Compound & Space group & Method & Largest atomic moment [μB] & Magnetisation [T] & Lead of parallel spins over the best other order [meV per magnetic atom] \\
\hline
Li$_{8}$Mn$_{3}$Sn$_{4}$O$_{15}$ & C2/m & r²SCAN+U & 4.22 & 0.00 & -22 \\